| Compound | Space group | Case | Theory | Remark | Result |
|---|---|---|---|---|---|
| Hf2Ti3VN6 | Pm | B substituting for N (next to 2 Hf, 2 Ti and 2 V), 1 in 12 | PET-OMat-S (machine-learned potential) | - | ΔE_sub 2.02 eV |
| BeTl2GeTe4 | No. 121 | point defect Al_Be, 1/4 substitution | r²SCAN | - | theoretical widest band gap in the vicinity of the Fermi level 0.689 eV; theoretical HOMO-LUMO gap 0.000 eV |
| zinc-blende beryllium sulphide | - | point defect Ru_Be, 1/27 substitution | PBEsol+DMFT | - | highest long-lived on-site d-electron moment in the paramagnetic (PM) phase 1.494 μ_B; largest instantaneous d-shell magnetic moment 1.888 μ_B |
| 1T-hafnium(IV) telluride | No. 164 | point defect Sb_Te, 1/18 substitution | HSE06+D3(BJ) | - | DOS near EF (about ±0.4 eV) 0.173 states/eV per atom |
| Nb2BAs | P63/mmc | (11-20) surface, 8.4 Å film | SevenNet-0 (machine-learned potential) | - | specific surface energy 2.12 J m⁻² |
| silver aluminum oxide | No. 194 | point defect Mo_Ag, 1/8 substitution | HSE | doubtful: two programs disagree under PBEsol | maximum site-projected spin moment 2.558 μ_B |
| Y3Ni | No. 62 | (001) facet, 9.4 Å slab | r²SCAN | - | WF 3.39 eV |
| Sr2Cu3Al6 | P31m | - | r²SCAN | - | DOS near EF (about ±0.4 eV) 0.408 states/eV per atom |
| Co6BPb2 | No. 225 | - | GGA-PBEsol | - | volume 12.1 Å³ per atom |
| Ta4FeRh | P4/mcc | (101) surface, 7.8 Å film | GGA-PBEsol | - | specific surface energy 2.86 J m⁻² |
| AlSeI | No. 12 | point defect As_Se, 1/12 substitution | LDA | doubtful | total spin magnetic moment of the cell 0.000 μ_B; maximum site-projected spin moment 0.000 μ_B |
| CsYbI3 | No. 62 | (001) facet, 16.6 Å slab | HSEsol | 4f levels left out | conduction band minimum below the vacuum level 2.32 eV |